{"formula": "4H-SiC", "sg": "P63mc", "case": "Ga on Si's site next to interstitial H, 4H polytype, charge 0, C1 symmetry", "xc": "HSE06 at r²SCAN's lattice", "length of the defect's H-C bond [Å]": 1.100}